Simulation summary

| crystal | symmetry | case | functional | remark | result |
|---|---|---|---|---|---|
| Ni in place of one Ta atom 3.7 Å below the N-terminated ε-TaN(10-11) surface | - | - | r2SCAN+rVV10 on rescaled rev-vdW-DF2 geometries | the same calculation in rev-vdW-DF2 missed its lab check on pure metals | Ni-for-Ta replacement energy (reference states: ferromagnetic solid for Ni, elemental solid for Ta) 4.45 eV |
| zinc-blende GeSi | F-43m | Co on Si's site, ordered model, neutral, 1 unpaired electron | r2SCAN + T-matrix and Boltzmann transport | this method missed its lab check; leaves out scattering by the defect's spin or reorientation; rough, as it's largely extrapolated to long waves; rough, as its electronic state depends on the k-points; the real, disordered material conducts heat much less well | lattice thermal conductivity (LTC) with 1 × 10^21 defects/cm^3 at T = 300 K 9.12 W/m·K |
| ordered Ga0.875Al0.125As | F-43m, No. 216 | Li-for-Ga substitution, ordered alloy, Wyckoff 24g, coordinated by 4 As at an average distance of 2.46 Å, most favourable growth limit, chemical potentials relative to the elemental phases of -1.15 eV (Li) and -0.89 eV (Ga) | r2SCAN with HSE06 band edges + a hydrogenic model with r2SCAN's band mass | not checked against measurements | E_f(q = 0, E_F = E_VBM) 2.32 eV; E_f(q = -1, E_F = E_VBM) 2.36 eV |
| surface reaction MoOCl3_ads → MoCl3_ads + O_ads on Mo(110) with 10.7 × 10¹⁴ cm⁻² of preadsorbed H | - | slab cell with a surface area of 1.12 nm² | harmonic transition-state theory on optB88-vdW//rev-vdW-DF2 | the same calculation in rev-vdW-DF2 missed its lab check on clean surfaces' barriers; may be too fast, as any rise to the separated fragments isn't counted | log10 of the probability of reaction per impinging gas molecule at 300 °C, provided the layer does not block it 0.0 |